First-principles data

Sn₄CuAuPd₂ (space group No. 164) | DFT (PBEsol) (remark: without LO-TO splitting) | highest-frequency Γ mode without LO–TO splitting 221 1/cm
InZnRbAs₂ (space group No. 12) | DFT (PBEsol) (remark: without LO-TO splitting) | highest-frequency Γ mode without LO–TO splitting 223 1/cm
Ni₄YSb₂ (space group No. 136) | DFT (PBEsol) (remark: without LO-TO splitting) | highest-frequency Γ mode without LO–TO splitting 258 1/cm
Cu₄Ag₅ (space group No. 164) | EAM (force field) (remark: without LO-TO splitting) | highest-frequency Γ mode without LO–TO splitting 257 1/cm
FeAuSb4 (space group P2/m) | SevenNet-l3i5 (machine-learned potential) (remark: without LO-TO splitting) | highest-frequency Γ mode without LO–TO splitting 242 1/cm
Zn₄LaMg₂ (space group No. 139) | SevenNet-l3i5 (machine-learned potential) (remark: without LO-TO splitting) | highest-frequency Γ mode without LO–TO splitting 324 1/cm
CsK2Br3 (space group Immm) | DFT (PBEsol) (remark: without LO-TO splitting) | highest-frequency Γ mode without LO–TO splitting 118 1/cm
Ga₂Au₂ScY (space group No. 164) | SevenNet-0 (machine-learned potential) (remark: without LO-TO splitting) | highest-frequency Γ mode without LO–TO splitting 185 1/cm
RbKNaSb (space group F-43m) | WC (remark: without LO-TO splitting) | highest-frequency Γ mode without LO–TO splitting 137 1/cm
Al₂Y₄O (space group No. 139) | DFT (PBEsol) (remark: without LO-TO splitting) | highest-frequency Γ mode without LO–TO splitting 457 1/cm
Nb₂Ta₂Ti (space group No. 12) | DFT (PBEsol) (remark: without LO-TO splitting) | highest-frequency Γ mode without LO–TO splitting 187 1/cm
Ag₂RbCl₃ (space group No. 71) | DFT (PBEsol) (remark: without LO-TO splitting) | highest-frequency Γ mode without LO–TO splitting 234 1/cm
NiCaSi₂ (space group No. 194) | SevenNet-0 (machine-learned potential) (remark: without LO-TO splitting) | highest-frequency Γ mode without LO–TO splitting 319 1/cm
In₄GeS₃ (space group No. 139) | PET-MAD-S 1.6 (machine-learned potential) (remark: without LO-TO splitting) | highest-frequency Γ mode without LO–TO splitting 204 1/cm
Ni₄Co₃Mo (space group No. 139) | EAM (force field) (remark: without LO-TO splitting) | highest-frequency Γ mode without LO–TO splitting 309 1/cm
Sn₄CdSe₅ (space group No. 139) | PET-OMat-S (machine-learned potential) (remark: without LO-TO splitting) | highest-frequency Γ mode without LO–TO splitting 152 1/cm
RhIrLa₂Mg₄ (space group No. 38) | PET-OMAD-S (machine-learned potential) (remark: without LO-TO splitting) | highest-frequency Γ mode without LO–TO splitting 253 1/cm
SnZrMg (space group No. 129) | MACE-MPA-0 (machine-learned potential) (remark: without LO-TO splitting) | highest-frequency Γ mode without LO–TO splitting 292 1/cm
YAgS2 (space group C2/m) | PET-OMAD-S+D3(BJ) (machine-learned potential) (remark: without LO-TO splitting) | highest-frequency Γ mode without LO–TO splitting 331 1/cm
In₂Ag₁₃ (space group No. 2) | DFT (PBEsol) (remark: without LO-TO splitting) | highest-frequency Γ mode without LO–TO splitting 162 1/cm
AgW₆ (space group No. 12) | PET-OMat-S (machine-learned potential) (remark: without LO-TO splitting) | highest-frequency Γ mode without LO–TO splitting 199 1/cm
Mo₄Nb (space group No. 69) | PET-MAD-S 1.6 (machine-learned potential) (remark: without LO-TO splitting) | highest-frequency Γ mode without LO–TO splitting 213 1/cm
WNbO₄ (space group No. 109) | PET-OMat-S (machine-learned potential) (remark: doubtful: it relaxed to a cell whose proportions differ from the given one's by over 8%; without LO-TO splitting) | highest-frequency Γ mode without LO–TO splitting 734 1/cm
Y₂SiSe (space group No. 141) | DFT (PBEsol) (remark: without LO-TO splitting) | highest-frequency Γ mode without LO–TO splitting 289 1/cm